Calculated properties

GaN (P63mc) with Pb on 2.78% of the Ga sites (1.2×10²¹ cm⁻³), periodic array of neutral dopants, at the undoped r2SCAN lattice, no spin-orbit coupling | TASK on r2SCAN geometries (remark: not checked against measurements) | mean energy of the minority-spin Pb s level in the conduction band (above the valence band edge): 3.01 eV | bottom of the minority-spin Pb s level in the conduction band (above the valence band edge): 2.80 eV | top of the minority-spin Pb s level in the conduction band (above the valence band edge): 3.10 eV | filling of the minority-spin Pb s level in the conduction band: 0.0 % | share on Pb of the minority-spin Pb s level in the conduction band: 31 %